ordered W0.5Mo0.5O3 (space group P4/nmm), ε_biax = +1% in the (110) plane | HSE06@PBE | calculated band gap: 1.39 eV
HgO3Pt (space group Cmcm), at a pressure of 4 GPa | MACE-MPA-0 (machine-learned potential) | volume: 12.2 Å³/atom
SiO2 (silicon dioxide) (space group Cc) | GGA-PBEsol | electron effective mass: 0.56 m_e [measured: SiO2 (amorphous): electron mass 0.5 m_e (film, tunnelling effective mass, thermally grown thin oxide, Fowler-Nordheim tunnelling)]
Ga2InS6Sc (space group R3) | GGA-PBE (remark: doubtful: it includes the strain energy of another functional's geometry) | formation energy: -0.82 eV/atom
rhombohedral BTO | GGA-PBEsol (remark: doubtful: it includes the strain energy of another functional's geometry) | energy relative to the P4mm structure: -1.36 meV/atom
ordered Na0.5K1.5S (space group Fd-3m), with the lattice vectors of NaAg3S2 | HSE06@PBE | calculated band gap: 2.21 eV
ordered Rb0.5Li0.5TaO3 (space group R3m) | SevenNet-l3i5 (machine-learned potential) | volume: 13.2 Å³/atom
Au4O3S3 (space group C2), ε_biax = +3% in the (001) plane | DFT-LDA (remark: doubtful: the gap is so narrow that the bands may be crossed or inverted) | calculated smallest direct gap: 0.596 eV
CdHgSTe (space group P3m1), +1.6% biaxial strain in the (0001) plane | Stillinger-Weber (force field) | volume: 29.7 Å³/atom
La2Ru3Fe3Si4 (space group P2/m) | WC | magnetic moment: 0.32 μB/atom
Ir2NbO8Ru (space group Cmmm) | GGA-PBEsol | lattice constant a: 6.433 Å | lattice constant b: 6.554 Å | lattice constant c: 6.133 Å | density: 9.072 g/cm³ | mean distance to the nearest neighbour: 1.964 Å
ordered In0.5Ga0.5S (space group P4/mmm) | r2SCAN meta-GGA | density of states within about 0.2 eV of the Fermi level: 0.338 states/eV per atom | shear modulus (Hill average): 29.03 GPa | Young's modulus (Hill average): 76.42 GPa | elastic constant C11: 107.3 GPa | elastic constant C12: 53.60 GPa | elastic constant C13: 41.03 GPa
cubic PTO | GGA-PBEsol | calculated band gap: 1.53 eV
NbO4V (space group Cmmm) | PET-OMat-S (machine-learned potential) | volume: 11.6 Å³/atom
CoCuIn (space group P63/mmc) | MACE-MPA-0 (machine-learned potential) | elastic constant C44: 32.51 GPa
O4SnW (space group P4/mmm) | GGA-PBEsol | density of states within about 0.2 eV of the Fermi level: 0.642 states/eV per atom
SeTe2Zn3 (space group P3m1) | SCAN (remark: doubtful: it includes the strain energy of another functional's geometry) | formation energy: -0.55 eV/atom
BaHf2O6Pb (space group P4/mmm), +2.25% (110) biaxial strain, out-of-plane dimension fixed | GGA-PBEsol (remark: doubtful) | electron effective mass: 0.84 m_e
B4MnV (space group Pmmm) | GGA-PBE | lattice constant a: 2.999 Å | lattice constant b: 3.005 Å | lattice constant c: 5.159 Å | density: 5.326 g/cm³ | mean distance to the nearest neighbour: 1.904 Å | shortest distance from Mn to its first shell of neighbours: 2.276 Å
W2B (ditungsten boride) (space group I4/mcm) | PW91 | density of states within about 0.2 eV of the Fermi level: 0.577 states/eV per atom
BiFe2LaO6 (space group R32) | r2SCAN meta-GGA (remark: doubtful: it includes the strain energy of another functional's geometry) | formation energy: -2.04 eV/atom
ordered In0.5Ga0.5As0.5P0.5 (space group Pmn21) | GGA-PBEsol | calculated band gap: 0.47 eV
MnFeCo3Ni3 (space group P-4m2), +1% biaxial strain in the (001) plane | SevenNet-0 (machine-learned potential) | volume: 11.0 Å³/atom
cubic zinc sulphide | r2SCAN meta-GGA | shear modulus (Hill average): 36.63 GPa | Young's modulus (Hill average): 95.33 GPa | elastic constant C11: 109.4 GPa | elastic constant C12: 65.15 GPa | elastic constant C44: 51.37 GPa [measured: shear modulus 31.2 GPa (β), Young's modulus 73.8 GPa (multispectral grade, hot isostatically pressed), C11 104 GPa (cubic, single crystal), C12 65.34 GPa (β, single crystal), C44 46.1 GPa (cubic, 293 K)]